Computed values

When Ge₂SbGaTe₅ (No. 156) (under biaxial strain of -1.6% in the (0001) plane) is calculated with DFT-PBE, the density of electronic states g(E) within roughly 0.2 eV on either side of the Fermi level is 0.315 states/eV per atom.